Computed values

Crystal & Space group & System & Functional & Result \\
\hline
Na₂ZnSnSe₄ & I4̄2m & at a pressure of 2 GPa & evGW0@r2SCAN & calculated direct band gap 3.294 eV \\
Pb2YNbO6 & C2/m & - & r2SCAN & E_form -2.56 eV/atom \\
Ni3CuIn2 & P3m1 & - & SevenNet-0 (machine-learned potential) & lowest zone-center optical phonon frequency (negative if imaginary) 58.56 1/cm \\
CsSnBr3 & P4/mbm & +3% biaxial strain in the (001) plane & r2SCAN & V/N 41.1 A^3/atom \\
SiCl3 & R-3 & +0.75% shear strain between [1-100] and [11-20] & r2SCAN & calculated direct band gap 5.826 eV \\
MoMnFeZn & F4̄3m & - & TM & electronic density of states near the Fermi level (within about 0.2 eV) 0.891 states/eV per atom; Fermi-surface average of vF 1.712 10⁵ m/s; spin polarization near the Fermi level -86.71 %; largest local magnetic moment (spin contribution) 0.985 μ_B \\
Nb₂AsP & Cm & uniaxial strain ε = +1.5% along [001] & r2SCAN & V/N 16.8 A^3/atom \\
V4AlSn & I422 & - & r2SCAN & V/N 15.6 A^3/atom \\